Calculated properties

[PBEsol] Al2In3GaTe2Se4, two-dimensional (2D) nanosheet: average nearest-neighbour interatomic distance = 2.560 angstrom, height difference Δz between the highest and lowest atoms = 5.319 angstrom, a-axis lattice constant = 3.957 angstrom, b-axis lattice constant = 20.55 angstrom, average distance between In and its 4 nearest neighbours = 2.696 angstrom, average distance between Al and its 4 nearest neighbours = 2.574 angstrom
[HSEsol] InS (space group No. 194), two-dimensional (2D) nanosheet, number of layers: 2: CBM depth below vacuum = 4.46 eV
[optB88-vdW] orthorhombic RuB2 (100), 7.1-Å-thick slab: WF = 5.11 eV
[PBE] ordered Cd0.8Zn0.2Te (100) (space group No. 44), 9.2-Å-thick slab: valence band maximum below the vacuum level = 5.30 eV
[r2SCAN+SOC] GeBi2Te4 (space group No. 160), two-dimensional (2D) nanosheet, number of layers: 2 (remark: doubtful): WF = 4.63 eV
[r2SCAN+D3(BJ)-ATM] WSeTe, P replacing Se in a sheet, substitution level 1/12: net spin magnetization integrated over the cell = 1 Bohr magnetons, largest atomic spin magnetic moment = 0.201 Bohr magnetons
[B3LYP] wurtzite MgTe, biaxially strained by -0.75% in the (0001) plane: calculated largest gap near E_F = 3.705 eV, calculated HOMO-LUMO energy gap ΔE_HL = 3.705 eV [expt.: unstrained MgTe (β, wurtzite, P63mc): band gap 3.49 eV (direct)]
[PBEsol] Ge6S3Se2Te (space group No. 156), neutral Te antisite on the Se site (site 1 of 2), 36-site supercell: mean radial displacement of the defect's first coordination shell (positive outward) = 0.087 angstrom, largest displacement magnitude among host-lattice atoms = 0.130 angstrom
[HSE06@PBE] NaI, film, in (110) orientation,, ca. 11 Å thick, outermost sodium exchanged for silver: valence band maximum below the vacuum level = 6.92 eV
[r2SCAN] ordered Ta0.5Nb0.5C (100) (space group No. 12), 4.4-Å-thick slab: WF = 3.15 eV
[mBJ] ordered In0.4Ga0.6Sb (space group No. 5): calculated largest gap near E_F = 0.554 eV, calculated HOMO-LUMO energy gap ΔE_HL = 0.554 eV [expt.: In0.4Ga0.6Sb (alloy, F-43m): band gap 0.4 eV (polycrystal, 300 K, electrical and optical)]
[PBE] MoN (10-10) (space group No. 194), 9.8-Å-thick slab: WF = 4.49 eV [expt.: MoN (phase not stated): work function 5.33 eV (capacitor top electrode material)]
[PBE+D3(BJ)] Hf2TiS6 (space group No. 12), two-dimensional (2D) nanosheet, number of layers: 2: valence band maximum below the vacuum level = 6.10 eV
[PBE+U] CuO (space group P42/mmc), (101) surface, 10.3 Å film: D(E) averaged from about 0.2 eV below to about 0.2 eV above E_F = 0.508 states/eV per atom
[r2SCAN+rVV10] romarchite (SnO), two-dimensional (2D) nanosheet, 1 monolayer: formation enthalpy = -1.34 eV atom⁻¹
[PBE+D3(BJ)] PdPtAsI (space group No. 160), two-dimensional (2D) nanosheet, number of layers: 2: average nearest-neighbour interatomic distance = 2.557 angstrom, height difference Δz between the highest and lowest atoms = 9.787 angstrom, average layer-to-layer distance = 6.157 angstrom